rock-salt NaF (Fm-3m) was studied in optB88-vdW, where its elastic stiffness c33 equals 111 GPa, its elastic stiffness c44 equals 27.6 GPa and its elastic stiffness c66 equals 27.6 GPa. Experimentally, NaF (Fm-3m) has a C44 of 28 GPa (single crystal). monoclinic potassium lead chloride (P21/c, monoclinic) was studied in optB88-vdW (remark: it relaxed far from the starting structure), where its elastic stiffness c33 equals 39.6 GPa, its elastic stiffness c44 equals 13.0 GPa and its elastic stiffness c66 equals 16.4 GPa. Within GGA-PBEsol, orthorhombic CsPbBr3 (Pnma) is found to have an elastic stiffness c33 of 19.8 GPa, an elastic stiffness c44 of 5.2 GPa and an elastic stiffness c66 of 6.5 GPa. ureyite (NaCrSi2O6) was studied in r²SCAN, where its elastic stiffness c33 equals 305 GPa, its elastic stiffness c44 equals 75.3 GPa and its elastic stiffness c66 equals 103 GPa.